When a surface Zn atom (bonded to 3 S, and to Cl of the adsorbate; 2.2 Å below the adsorbate-free surface's top heavy atom) beside reacted SiCl4 (split into Cl3Si (on S and Zn) and Cl (on Zn)) on bare zinc-blende ZnS(110) (coverage 0.82 per nm²) is calculated with PBEsol ΔSCF on r2SCAN+rVV10 geometries (remark: its lab check passed, but had no case like this; its calibration, in a metal, may not carry over; other products may be lower), the Zn 2p3/2 core ionization energy (relative to the vacuum level of the surface with no adsorbate, calibrated using one experimental peak) is 1027.45 eV. When a surface Zn atom (bonded to 3 O, and to Cl of the adsorbate; level with the adsorbate-free surface's top heavy atom) beside reacted SiMe3Cl (split into C3H9Si (on O) and Cl (on Zn)) on clean wz-ZnO(10-10) surface (coverage 0.75 per nm²) is calculated with PBEsol ΔSCF on r2SCAN+rVV10 geometries (remark: its lab check passed, but had no case like this; its calibration, in a metal, may not carry over; other products may be lower), the Zn 2p3/2 core ionization energy (relative to the vacuum level of the surface with no adsorbate, calibrated using one experimental peak) is 1026.32 eV. When a Zn atom (bonded to 2 C, and to 2 Ni and Si of the surface) of intact adsorbed ZnEt2 on clean NiSi(010) (Pnma setting, b the shortest axis) (coverage 0.44 per nm²) is calculated with RPBE ΔSCF on r2SCAN+rVV10 geometries (remark: its lab check passed, but had no case like this; the thin slab distorts; the surface is metastable, as it has a lower form; its calibration, in a metal, may not carry over; at best metastable, as a reacted form is lower), the E_B(Zn 2p3/2) (E_F = 0, calibrated to one experimental line) is 1021.39 eV.